| crystal | functional | remark | high-frequency dielectric constant | ε_static |
|---|---|---|---|---|
| amorphous Zn65Ga35 oxide | r²SCAN+rVV10 | a learned potential made the glass | 3.92 | 12.2 |
| melt-quenched amorphous BiNbOx (Bi:Nb = 66:34) | r²SCAN+rVV10 | a learned potential made the glass | 5.00 | 31.7 |
| melt-quenched amorphous AlSiTaOx (Al:Si:Ta = 52:35:13) | r²SCAN+rVV10 | a learned potential made the glass | 2.74 | 7.52 |
| amorphous Hf39Zr36La25 oxide | r²SCAN+rVV10 | a learned potential made the glass | 4.48 | 23.9 |
| melt-quenched amorphous Ge–Si–Sb–Te (25 at.% Ge, 7 at.% Si, 20 at.% Sb and 48 at.% Te) | r²SCAN+rVV10 | a learned potential made the glass | 18.7 | 35.1 |
| melt-quenched amorphous Ge–Se–S (5 at.% Ge, 63 at.% Se and 32 at.% S) | r²SCAN+rVV10 | a learned potential made the glass | 6.21 | 7.13 |
| amorphous Si53Al47 oxynitride with 37% N | r²SCAN+rVV10 | a learned potential made the glass | 3.12 | 7.60 |
| melt-quenched amorphous zirconium tantalum oxide (Ta/(Zr+Ta) = 0.11) | r²SCAN+rVV10 | a learned potential made the glass | 4.72 | 25.1 |